DFT results

Formula; Symmetry; System; Functional; Remark; Result
AlCl2 on the (110) surface of tungsten; -; -; optB88-vdW//rev-vdW-DF2; "the same calculation in rev-vdW-DF2 missed its lab check; a pose with a barely broken bond is lower; some starts fell apart, so it may be short-lived"; formation energy relative to Al(s), HCl(g) and H2(g) -3.95 eV
zinc-blende AlAs; -; point defect Si_Al, N_defect = 1e20 cm^-3, charge state +1, free-carrier scattering omitted; PBEsol (partly with r²SCAN force constants) + T-matrix and Boltzmann transport; "the same calculation in r2SCAN missed its lab check on dopants that give free carriers; the defect's scattering is probably a little low"; "reduction in lattice thermal conductivity at room temperature 19 %; defect-induced thermal resistivity at room temperature 3.3 m K/kW"
orthorhombic Lu1 Si1; No. 63; Lu lattice sites left vacant at random, c = 6.2/100 per lattice site, or 12% relative to Lu sites only; DFT (PBEsol); -; g(EF), electronic density of states per atom at the Fermi level 0.48 states/(eV atom)
the gas-phase dissociation BOF2 → BOF + F; -; -; r²SCAN-D4//ωB97X-D3(BJ); not checked against measurements; bond dissociation energy D_0 3.34 eV
removal of one neutral bromine atom from GeHBr3⁺ in vacuum to leave GeHBr2⁺; -; -; ωB97M-V//ωB97X-D3(BJ); not checked against measurements; dissociation energy at 0 K 0.93 eV
an isolated pair of neutral Te and Tl atoms; -; lowest electronic state found, classical scattering by the repulsive part of the potential, by centre-of-mass energy; scalar-relativistic MP2; not checked against measurements; "momentum-transfer cross section at 100 eV 5.94 Å²; momentum-transfer cross section at 300 eV 3.96 Å²"
adlayer of Me-amd on Co/Si-terminated CoSi2(110); -; 1.21 nm² cell, Me-amd: N,N'-dimethylacetamidinate; optB88-vdW//rev-vdW-DF2; "not checked against measurements; the surface itself rearranges; a forced packing, past saturation"; adlayer energy of formation normalized per adsorbate, 4.1 adsorbates per nm², reference gases CH4, NH3 and H2 3.58 eV
α-Al2O3; -; point defect P_i, in the q = +3 charge state; DFT (r2SCAN); -; "smallest eigenvalue of the on-site force-constant matrix of P 47.0 eV/Å²; on-site IFC of P (intermediate axis) 47.7 eV/Å²; P self-force constant along the stiffest principal axis 47.7 eV/Å²"
sp²-bonded a-BN; -; one H2 molecule, at the bottleneck of one cell, in a ring of 8 B and 8 N atoms, centered 2.03 Å from the nearest atom of the unperturbed glass, shortest contact H–B 2.16 Å; r²SCAN+rVV10; "the glass is a bond-switching model; for the intact gas, which may also react with the glass"; "distance covered in the barrier-crossing hop 5.7 angstrom; maximum net displacement of a glass atom in the jump over the barrier 0.1 angstrom; energy barrier for that single jump from its higher-energy side at coarser settings 0.34 eV; single-jump Ea from the more stable side (coarser settings) 0.64 eV"
diamond-cubic Ge; Fd-3m; Sb on Ge's site, charge +1; DFT (PBEsol); the host's gap nearly or wholly closes in this functional; onsite force constant Φii of the antimony atom along any direction 10.4 eV/Å²
a-InGaZnO (In:Ga:Zn = 1:1:4); -; O atom (bonded to 1 In, 1 Ga and 1 Zn at 1.88 to 2.06 Å), quenched structure 1, no defects; HSE06 on r²SCAN geometries; "such values missed their lab check; a learned potential made the glass"; ¹⁷O C_Q 5.25 MHz
first intermediate in the aqueous cleavage of the Si-O bond of Si(OH)3-OH by H2O2 (keeping its O-O bond); -; "3 further explicit waters, etchant at 1 mol/L, associative path; at this point: adduct"; B3LYP-D4/C-PCM; -; Si–O distance to the leaving group 1.679 angstrom